First-principles data

La2NCl in R-3m
functional: r²SCAN
volume: 22.0 Å^3/atom